Simulation summary

r2SCAN+rVV10 gives single-layer α-In2Se3-structured GaInS3 with atomic planes S/Ga/S/In/S from the bottom up (polar form with its fourfold metal at the bottom, uniform polarization reversal at fixed lattice, starting from fourfold metal below and sixfold above, s = path length over all atoms) (remark: not checked against measurements) a height of the middle anion above the metals' mean at s = 2.21 Å of -0.06 Å, a height of the middle anion above the metals' mean at s = 2.55 Å of -0.16 Å, a height of the middle anion above the metals' mean at s = 2.88 Å of -0.27 Å, a height of the middle anion above the metals' mean at s = 3.18 Å of -0.34 Å, a height of the middle anion above the metals' mean at s = 3.51 Å of -0.39 Å and a height of the middle anion above the metals' mean at s = 3.85 Å of -0.42 Å.